DFT-PBEsol run on B2 Co1 Fe4 Si1 [Fmmm, orthorhombic], phosphorus at the boron position, 1-in-8 replacement (remark: doubtful: it relaxed to a cell whose proportions differ from the given one's by over 8%) finished: D(E) averaged from about 0.4 eV below to about 0.4 eV above E_F = 0.994 states/eV per atom, spin polarization ratio near the Fermi energy = -34.70 %, cell spin magnetic moment = 22.97 μB, maximum local spin moment = 1.518 μB
DFT-HSE06 run on Cu7 Pt3 [P-1, triclinic], neutral copper-site vacancy (site 1 of 4), supercell of 30 atoms finished: D(E) averaged from about 0.4 eV below to about 0.4 eV above E_F = 0.274 states/eV per atom
rMS-RPBEl run on Cr2GaC MAX phase [P63/mmc], Pd substituting for Ga, 1 in 8 finished: D(E) averaged from about 0.4 eV below to about 0.4 eV above E_F = 0.794 states/eV per atom
DFT-PBEsol run on B2 Co1 Mn1 [Pmc21, orthorhombic], neutral manganese-site vacancy, supercell of 32 atoms finished: D(E) averaged from about 0.4 eV below to about 0.4 eV above E_F = 0.738 states/eV per atom, spin polarization ratio near the Fermi energy = -28.26 %, cell spin magnetic moment = 12.36 μB, maximum local spin moment = 1.706 μB
HSE12s run on Co1 Pt3 [P-6m2, hexagonal], iron at the cobalt position, 1-in-9 replacement finished: D(E) averaged from about 0.4 eV below to about 0.4 eV above E_F = 0.538 states/eV per atom, spin polarization ratio near the Fermi energy = -17.64 %, cell spin magnetic moment = 29.02 μB, maximum local spin moment = 3.866 μB
SOGGA run on B1 Ir2 Zn2 [P4/mbm, tetragonal] finished: D(E) averaged from about 0.4 eV below to about 0.4 eV above E_F = 0.331 states/eV per atom
DFT-PBEsol run on L12 FePd3, iridium at the iron position, 1-in-8 replacement finished: D(E) averaged from about 0.4 eV below to about 0.4 eV above E_F = 1.066 states/eV per atom, spin polarization ratio near the Fermi energy = -40.15 %, maximum local spin moment = 3.362 μB
LDA+SOC run on Al1 C3 Ta4 [P63/mmc, hexagonal], magnesium at the tantalum position (6-fold site), 12.5% Mg doping finished: D(E) averaged from about 0.4 eV below to about 0.4 eV above E_F = 0.260 states/eV per atom
r²SCAN+SOC run on Pd2InSb [P-6m2], Ga substituting for In, 1 in 8 finished: D(E) averaged from about 0.4 eV below to about 0.4 eV above E_F = 0.467 states/eV per atom
DFT-r2SCAN run on Ge1 Ni1 Ta1 [P-62m, hexagonal], neutral nickel-on-germanium antisite defect (next to 6 Ni and 3 Ta), supercell of 27 atoms finished: D(E) averaged from about 0.4 eV below to about 0.4 eV above E_F = 0.578 states/eV per atom
TASK run on Al1 Co1 Mo1 Ti1 [F-43m, cubic], niobium at the titanium position, 25% Nb doping finished: D(E) averaged from about 0.4 eV below to about 0.4 eV above E_F = 0.492 states/eV per atom, spin polarization ratio near the Fermi energy = 14.47 %, cell spin magnetic moment = 15.79 μB, maximum local spin moment = 1.853 μB
OFR2 run on Mg1 Pd1 Pt1 Zr1 [F-43m, cubic], indium at the magnesium position, 1-in-8 replacement finished: D(E) averaged from about 0.4 eV below to about 0.4 eV above E_F = 0.593 states/eV per atom
MS-B86bl run on Y2Pd2Ga3 [C2/m], neutral Pd vacancy, 28-atom cell finished: D(E) averaged from about 0.4 eV below to about 0.4 eV above E_F = 0.580 states/eV per atom
DFT-HSE06 run on S2 Sb1 Sc4 [P21/m, monoclinic], chlorine at the sulfur position, 1-in-8 replacement finished: D(E) averaged from about 0.4 eV below to about 0.4 eV above E_F = 0.423 states/eV per atom
DFT (LDA) run on Pd3 Se4 [I41/amd, tetragonal], tellurium at the selenium position, 1-in-16 replacement finished: D(E) averaged from about 0.4 eV below to about 0.4 eV above E_F = 0.534 states/eV per atom
DFT-r2SCAN run on Au1 In1 Mg2 [P4/mmm, tetragonal], neutral magnesium-site vacancy, supercell of 32 atoms finished: D(E) averaged from about 0.4 eV below to about 0.4 eV above E_F = 0.323 states/eV per atom
r²SCAN+D3(BJ)+SOC run on Pt5Se8Te2 [P3m1], As substituting for Se (site 5 of 8), 1 in 24 finished: D(E) averaged from about 0.4 eV below to about 0.4 eV above E_F = 0.266 states/eV per atom
DFT (LDA) run on IrRh4Al5 [P4/mmm], neutral Rh vacancy (site 1 of 2), 40-atom cell finished: D(E) averaged from about 0.4 eV below to about 0.4 eV above E_F = 0.288 states/eV per atom
DFT-HSE06 run on Ag1 Al1 [P3m1, trigonal], gold at the silver position (site 3 of 3), 8.33% Au doping finished: D(E) averaged from about 0.4 eV below to about 0.4 eV above E_F = 0.241 states/eV per atom
revTPSS run on Ag6 Al1 [R-3, rhombohedral] finished: D(E) averaged from about 0.4 eV below to about 0.4 eV above E_F = 0.292 states/eV per atom
r²SCAN+rVV10 run on Co1 Mg1 Sc2 [P4/mmm, tetragonal] (remark: doubtful: the average over energy may be far from the value at the Fermi level itself, and can even change the other way) finished: D(E) averaged from about 0.4 eV below to about 0.4 eV above E_F = 0.449 states/eV per atom, spin polarization ratio near the Fermi energy = 35.13 %
DFT-r2SCAN run on RuIrCu3Al5 [Cm] finished: D(E) averaged from about 0.4 eV below to about 0.4 eV above E_F = 0.309 states/eV per atom, energy relative to the composition-weighted average of Ir2Cu3Al5 and Ru2Cu3Al5 in their C2/m forms = 3.121 meV/atom
DFT-HSE06 run on Pt2 Rh3 Ru2 [C2/m, monoclinic] finished: D(E) averaged from about 0.4 eV below to about 0.4 eV above E_F = 0.871 states/eV per atom
HSE12 run on ordered Mg0.5Zn1.5Ga [Immm, orthorhombic] finished: D(E) averaged from about 0.4 eV below to about 0.4 eV above E_F = 0.214 states/eV per atom
r²SCAN+rVV10 run on Fe13 Ge3 [Pm-3m, cubic], ruthenium at the germanium position, 1-in-6 replacement finished: D(E) averaged from about 0.4 eV below to about 0.4 eV above E_F = 0.594 states/eV per atom, spin polarization ratio near the Fermi energy = -33.89 %, cell spin magnetic moment = 68.78 μB, maximum local spin moment = 2.879 μB
DFT-HSE06 run on trititanium aluminide [I4/mmm, tetragonal], lead at the aluminum position, 1-in-9 replacement finished: D(E) averaged from about 0.4 eV below to about 0.4 eV above E_F = 0.650 states/eV per atom
DFT-r2SCAN run on Cu1 P2 U1 [I4/mmm, tetragonal], arsenic at the phosphorus position (4-fold site), 25% As doping finished: D(E) averaged from about 0.4 eV below to about 0.4 eV above E_F = 0.683 states/eV per atom, spin polarization ratio near the Fermi energy = 65.81 %, cell spin magnetic moment = 4.047 μB, maximum local spin moment = 2.003 μB
DFT-r2SCAN run on Hf4RhAu [P4/mmm] finished: D(E) averaged from about 0.4 eV below to about 0.4 eV above E_F = 0.538 states/eV per atom
DFT-r2SCAN run on Y2Pt3PdGa2 [P3m1], neutral Y-on-Pt antisite (next to 3 Ga, 1 Pd, 3 Pt and 4 Y), 32-atom cell finished: D(E) averaged from about 0.4 eV below to about 0.4 eV above E_F = 0.465 states/eV per atom
DFT-PBEsol run on Ag1 As2 Li1 Ra1 [I-4m2, tetragonal], sulfur at the arsenic position, 1-in-10 replacement finished: D(E) averaged from about 0.4 eV below to about 0.4 eV above E_F = 0.226 states/eV per atom
BEEF-vdW run on Pd3 Pt1 Sb1 [C2/m, monoclinic], gold at the palladium position (next to 6 Pd, 1 Pt and 5 Sb), 1-in-18 replacement finished: D(E) averaged from about 0.4 eV below to about 0.4 eV above E_F = 0.622 states/eV per atom
DFT-HSE06 run on Au1 Cu5 Ga6 Mn6 [P-62m, hexagonal], well-separated dopants finished: D(E) averaged from about 0.4 eV below to about 0.4 eV above E_F = 0.326 states/eV per atom, spin polarization ratio near the Fermi energy = -51.78 %, cell spin magnetic moment = 45.88 μB, maximum local spin moment = 4.026 μB